compound, space group, theory, calculated minimum direct band gap [eV], calculated energy gap including spin-orbit interaction [eV]
F16Ge7, "Cc, #9", HSE06, 5.79, 5.79